LaMn7O12 (space group Im-3) (at 6 GPa) was studied in DFT (r2SCAN), where its lattice parameter along the a axis equals 7.394 angstrom, its crystallographic density D<sub>x</sub> equals 5.878 g cm⁻³, its nearest-neighbor distance averaged over all atoms equals 1.972 angstrom, its smallest first-neighbour distance of lanthanum equals 2.632 angstrom, its longest La–X distance (X = first-shell neighbor) equals 2.632 angstrom and its ΔV/V equals -2.701 %. Within DFT (r2SCAN), Hf2W2N3 (space group Imm2) (-3% biaxial strain in the (010) plane) is found to have a lattice parameter along the a axis of 4.243 angstrom, a cell parameter along the b axis of 4.468 angstrom, a unit-cell parameter c of 8.421 angstrom, a crystallographic density D<sub>x</sub> of 15.95 g cm⁻³, a nearest-neighbor distance averaged over all atoms of 2.109 angstrom and a smallest first-neighbour distance of tungsten of 2.088 angstrom. Within DFT-PBEsol, monoclinic In<sub>5</sub>Sn<sub>2</sub> (space group C2/m, #12) is found to have a lattice parameter along the a axis of 10.79 angstrom, a cell parameter along the b axis of 4.749 angstrom, a unit-cell parameter c of 7.119 angstrom, a crystallographic density D<sub>x</sub> of 7.435 g cm⁻³, a nearest-neighbor distance averaged over all atoms of 3.254 angstrom and a conventional-cell β of 96.29 °. Within DFT (r2SCAN), Fe8Pt6CoPd (space group P-1) (at 15 GPa) is found to have a lattice parameter along the a axis of 4.420 angstrom, a cell parameter along the b axis of 6.969 angstrom, a unit-cell parameter c of 7.003 angstrom, a crystallographic density D<sub>x</sub> of 14.44 g cm⁻³, a nearest-neighbor distance averaged over all atoms of 2.479 angstrom and a smallest first-neighbour distance of platinum of 2.476 angstrom. Within DFT (r2SCAN), tetragonal YSc<sub>2</sub>AlC (space group P4/mmm, #123) is found to have a lattice parameter along the a axis of 4.542 angstrom, a unit-cell parameter c of 4.837 angstrom, a crystallographic density D<sub>x</sub> of 3.625 g cm⁻³ and a nearest-neighbor distance averaged over all atoms of 2.489 angstrom. RuRh2In3 (space group I4/mmm) was studied in DFT (r2SCAN), where its lattice parameter along the a axis equals 4.532 angstrom, its unit-cell parameter c equals 19.25 angstrom, its crystallographic density D<sub>x</sub> equals 10.94 g cm⁻³, its nearest-neighbor distance averaged over all atoms equals 2.768 angstrom, its smallest first-neighbour distance of rhodium equals 2.771 angstrom and its longest Rh–X distance (X = first-shell neighbor) equals 2.783 angstrom. trigonal AuIn<sub>2</sub>SnBi (space group P3m1, #156) (-1.5% equibiaxial strain in (0001)) was studied in DFT (r2SCAN), where its lattice parameter along the a axis equals 4.475 angstrom, its unit-cell parameter c equals 7.816 angstrom, its crystallographic density D<sub>x</sub> equals 9.242 g cm⁻³, its nearest-neighbor distance averaged over all atoms equals 2.870 angstrom, its smallest first-neighbour distance of tin equals 2.954 angstrom and its longest Sn–X distance (X = first-shell neighbor) equals 3.281 angstrom. Within DFT (r2SCAN), orthorhombic Sc<sub>3</sub>S (space group Cmcm, #63) (-1.5% uniaxial strain parallel to [010]) is found to have a lattice parameter along the a axis of 3.534 angstrom, a cell parameter along the b axis of 10.79 angstrom, a unit-cell parameter c of 8.351 angstrom, a crystallographic density D<sub>x</sub> of 3.481 g cm⁻³, a nearest-neighbor distance averaged over all atoms of 2.676 angstrom and a smallest first-neighbour distance of scandium of 2.674 angstrom. Within DFT (r2SCAN), tetragonal BaVCoP<sub>2</sub> (space group I-4m2, #119) is found to have a lattice parameter along the a axis of 3.861 angstrom, a unit-cell parameter c of 12.93 angstrom, a crystallographic density D<sub>x</sub> of 5.326 g cm⁻³, a nearest-neighbor distance averaged over all atoms of 2.522 angstrom, a smallest first-neighbour distance of barium of 3.362 angstrom and a longest Ba–X distance (X = first-shell neighbor) of 3.861 angstrom. Ba3Sn2O7 (space group Cmmm) (-0.8% biaxial strain in the (100) plane) was studied in hybrid DFT (HSE06), where its lattice parameter along the a axis equals 4.149 angstrom, its cell parameter along the b axis equals 22.67 angstrom, its unit-cell parameter c equals 4.040 angstrom, its crystallographic density D<sub>x</sub> equals 6.654 g cm⁻³, its nearest-neighbor distance averaged over all atoms equals 2.242 angstrom and its smallest first-neighbour distance of barium equals 2.804 angstrom. orthorhombic MoCr<sub>2</sub>Ge (space group Ama2, #40) (under 6 GPa) was studied in DFT (r2SCAN), where its lattice parameter along the a axis equals 4.624 angstrom, its cell parameter along the b axis equals 6.608 angstrom, its unit-cell parameter c equals 6.620 angstrom, its crystallographic density D<sub>x</sub> equals 8.952 g cm⁻³, its nearest-neighbor distance averaged over all atoms equals 2.376 angstrom and its smallest first-neighbour distance of chromium equals 2.312 angstrom. Ca2PtRhSi2 (space group P21/m) was studied in DFT (r2SCAN), where its lattice parameter along the a axis equals 7.250 angstrom, its cell parameter along the b axis equals 4.047 angstrom, its unit-cell parameter c equals 8.103 angstrom, its crystallographic density D<sub>x</sub> equals 6.066 g cm⁻³, its nearest-neighbor distance averaged over all atoms equals 2.634 angstrom and its conventional-cell β equals 90.03 °.